Simulation summary

formula	space group	method	static permittivity
monoclinic Hg2WO4 (mercurous tungstate)	C2/c	r²SCAN+rVV10	16.1